crystal & symmetry & method & result \\
\hline
Cs₂MgSn & #63 & r2SCAN & density 3.76 g/cm³; energy relative to competing phases 34 meV atom⁻¹; E_coh 1.80 eV per atom \\
lithium strontium germanate & #121 & PBE & density 4.08 g/cm³; energy relative to competing phases -22 meV atom⁻¹; E_coh 4.86 eV per atom \\
Tl2CdBrCl3 & P21/m & PBE & density 4.70 g/cm³; energy relative to competing phases 21 meV atom⁻¹; E_coh 2.52 eV per atom \\
V3ClF5 & Cmmm & r2SCAN & volume per atom 13.6 Å³ per atom \\